Computed values

Within r²SCAN, Cd4HgSeTe4 (space group I4mm) is found to have a ρ of 7.535 g/cm3, an average nearest-neighbor distance of 2.938 angstrom, a unit-cell parameter a of 4.230 angstrom, a unit cell dimension c of 30.53 angstrom and an avg. NN distance at the Cd site (6 neighbors) of 3.010 angstrom. As₂TeO₆ (space group Aea2, No. 41) was studied in r²SCAN, where its ρ equals 5.055 g/cm3, its average nearest-neighbor distance equals 1.851 angstrom, its unit-cell parameter a equals 4.839 angstrom, its lattice constant b equals 19.02 angstrom, its unit cell dimension c equals 5.331 angstrom and its avg. NN distance at the As site (6 neighbors) equals 2.384 angstrom. Within GGA-PBEsol, Nb2MnCu9 (space group P4/mmm) (remark: not the ground state) is found to have a ρ of 8.676 g/cm3, an average nearest-neighbor distance of 2.595 angstrom, a unit-cell parameter a of 3.683 angstrom, a unit cell dimension c of 11.47 angstrom and an avg. NN distance at the Cu site (12 neighbors) of 2.638 angstrom. CoPt₇ (space group Fm-3m, No. 225) was studied in r²SCAN, where its ρ equals 19.76 g/cm3, its average nearest-neighbor distance equals 2.766 angstrom, its unit-cell parameter a equals 7.823 angstrom and its avg. NN distance at the Pt site (12 neighbors) equals 2.766 angstrom. Pt5Ag (space group P4/mmm) was studied in r²SCAN, where its ρ equals 19.25 g/cm3, its average nearest-neighbor distance equals 2.780 angstrom, its unit-cell parameter a equals 2.781 angstrom, its unit cell dimension c equals 12.08 angstrom and its avg. NN distance at the Ag site (12 neighbors) equals 2.850 angstrom. PuRu (space group Pm-3m) (+1.6% uniaxial strain along [110]) was studied in GGA-PBEsol (remark: doubtful), where its ρ equals 15.63 g/cm3, its average nearest-neighbor distance equals 2.869 angstrom, its shortest Pu–neighbor distance in the first coordination shell equals 2.869 angstrom, its first-shell Pu bond distance (max.) equals 2.886 angstrom and its average Poisson strain equals -0.784 %. Experimentally, unstrained PuRu (CsCl type, Pm-3m) has a density of 14.87 g/cm³ (from X-ray cell). Within GGA-PBEsol, RuCoO₃ (space group R-3, No. 148) is found to have a ρ of 7.393 g/cm3, an average nearest-neighbor distance of 1.901 angstrom, a unit-cell parameter a of 4.821 angstrom, a unit cell dimension c of 13.93 angstrom and an avg. NN distance at the Co site (6 neighbors) of 1.913 angstrom. Within r²SCAN, Cd4SSe3 (space group Amm2) is found to have a ρ of 5.313 g/cm3, an average nearest-neighbor distance of 2.606 angstrom, a unit-cell parameter a of 4.297 angstrom, a lattice constant b of 8.599 angstrom, a unit cell dimension c of 12.16 angstrom and an avg. NN distance at the Cd site (4 neighbors) of 2.633 angstrom.